At the DFT (PBEsol) level, In$_{5}$AlN$_{3}$As$_{3}$ (P3m1) (+1.5% shear strain between [0001] and [11-20]) shows an average DOS within approximately ±0.4 eV of the Fermi level of 0.112 states/eV per atom, an E$_{strain}$ of 0.340 meV atom⁻¹ and a tangential stress of 0.363 GPa.

At the DFT (r2SCAN) level, AuBi$_{2}$F$_{8}$ (C2/m) shows an average DOS within approximately ±0.4 eV of the Fermi level of 0.081 states/eV per atom.

At the hybrid DFT (HSE06) level, Yb$_{3}$Ag$_{2}$HgGe$_{3}$ (Amm2) shows an average DOS within approximately ±0.4 eV of the Fermi level of 0.564 states/eV per atom.

At the HSE03 level, Sc$_{2}$Al$_{3}$SiGe (P-1) (+4.5% biaxial strain in the (001) plane) shows an average DOS within approximately ±0.4 eV of the Fermi level of 0.286 states/eV per atom.

According to mBEEF, CrPt$_{6}$Au (P4/mmm) (spins ferromagnetic) has an average DOS within approximately ±0.4 eV of the Fermi level of 1.038 states/eV per atom, a spin polarisation near the Fermi level of 24.86 % and a max. atomic spin moment m$_{s}$ of 2.982 Bohr magnetons.

According to hybrid DFT (HSE06), Hf$_{2}$ZrMo$_{3}$N$_{6}$ (P-62m) has an average DOS within approximately ±0.4 eV of the Fermi level of 0.166 states/eV per atom.

According to DFT (r2SCAN), Ta$_{8}$Ru$_{3}$Zn (P4/mmm) has an average DOS within approximately ±0.4 eV of the Fermi level of 0.716 states/eV per atom, a shear modulus (VRH average) of 51.31 GPa, a Young's modulus (Voigt–Reuss–Hill average) of 143.3 GPa, a C$_{11}$ of 279.9 GPa, a C$_{12}$ of 266.1 GPa and a C$_{13}$ of 171.5 GPa.

According to r2SCAN+rVV10, MoTaSeTe$_{3}$ (P3m1) has an average DOS within approximately ±0.4 eV of the Fermi level of 0.304 states/eV per atom, a spin polarisation near the Fermi level of -13.29 % and a max. atomic spin moment m$_{s}$ of 0.521 Bohr magnetons.

According to DFT (PBEsol), Co$_{2}$Pt$_{2}$NiAl (C2/m) (spins parallel) has an average DOS within approximately ±0.4 eV of the Fermi level of 1.089 states/eV per atom, a spin polarisation near the Fermi level of -51.03 % and a max. atomic spin moment m$_{s}$ of 1.520 Bohr magnetons.

According to rev-vdW-DF2, TaWMo$_{2}$S$_{8}$ (Cm) (-3.6% biaxial strain in the (100) plane) has an average DOS within approximately ±0.4 eV of the Fermi level of 0.323 states/eV per atom, an E$_{strain}$ of 43.14 meV atom⁻¹ and a mean in-plane stress σ$_{∥}$ (positive = tensile) of -11.02 GPa.

According to DFT (r2SCAN), PdNi6Ag2In3 (P3m1) has an average DOS within approximately ±0.4 eV of the Fermi level of 0.768 states/eV per atom.

At the hybrid DFT (HSE06) level, WNbSeTe$_{3}$ (P3m1) (+2.25% shear strain between [1-100] and [11-20]) shows an average DOS within approximately ±0.4 eV of the Fermi level of 0.357 states/eV per atom.

According to rev-vdW-DF2, TaW$_{3}$S$_{7}$Te (P3m1) (+1.5% uniaxial strain along [11-20]) has an average DOS within approximately ±0.4 eV of the Fermi level of 0.216 states/eV per atom, an E$_{strain}$ of 2.527 meV atom⁻¹ and a uniaxial stress (tension positive) of 2.842 GPa.

At the DFT (r2SCAN) level, ZrNbCu2Sn4 (Cmm2) (Cmm2 order) shows an average DOS within approximately ±0.4 eV of the Fermi level of 0.307 states/eV per atom and a relative energy E$_{rel}$ (reference: P4mm ordering) of 0.768 meV atom⁻¹.

At the v2-sregTM level, Zr$_{3}$HfSe$_{2}$Te$_{6}$ (P2/m) (+1.2% biaxial strain in the (010) plane) shows an average DOS within approximately ±0.4 eV of the Fermi level of 0.245 states/eV per atom.

At the HSE12s level, NbMoAs$_{4}$ (P2/m) (+0.75% shear strain between [010] and [001]) shows an average DOS within approximately ±0.4 eV of the Fermi level of 0.250 states/eV per atom, an E$_{strain}$ of 0.382 meV atom⁻¹ and a tangential stress of 0.957 GPa.

At the hybrid DFT (HSE06) level, GdAg$_{2}$In (P4/mmm) (P4/mmm order with 33% unlike pairs) shows an average DOS within approximately ±0.4 eV of the Fermi level of 0.388 states/eV per atom, a spin polarisation near the Fermi level of 12.61 % and a max. atomic spin moment m$_{s}$ of 7.145 Bohr magnetons.

At the DFT (PBEsol) level, Sc$_{3}$ZrIn$_{2}$C$_{2}$ (P-3m1) shows an average DOS within approximately ±0.4 eV of the Fermi level of 0.596 states/eV per atom.

According to DFT (PBEsol), TiNbRh$_{6}$In$_{4}$ (Cmmm) has an average DOS within approximately ±0.4 eV of the Fermi level of 0.677 states/eV per atom.

At the HLE17 level, Mg$_{4}$Sc$_{6}$HfZr (I4/mmm) (+2% biaxial strain in the (001) plane, other dimensions held) shows an average DOS within approximately ±0.4 eV of the Fermi level of 1.308 states/eV per atom.

According to hybrid DFT (HSE06), HfNb6C2N5 (Imm2) (at 8 GPa) has an average DOS within approximately ±0.4 eV of the Fermi level of 0.332 states/eV per atom.

According to DFT (r2SCAN), HfNb$_{3}$Co$_{8}$Al$_{4}$ (Pm-3m) has an average DOS within approximately ±0.4 eV of the Fermi level of 0.318 states/eV per atom, a spin polarisation near the Fermi level of 84.82 % and a max. atomic spin moment m$_{s}$ of 1.091 Bohr magnetons.

At the SCAN level, HfTi$_{2}$N$_{3}$ (C2/m) (+0.5% biaxial strain in the (010) plane) shows an average DOS within approximately ±0.4 eV of the Fermi level of 0.385 states/eV per atom.

According to HSE06+D3(BJ), NbSn2PtSe8 (P2/m) (on the lattice of NbSn2PtS8) (remark: doubtful: the run may have ended in a false, metastable or unconverged electronic or spin state) has an average DOS within approximately ±0.4 eV of the Fermi level of 0.157 states/eV per atom.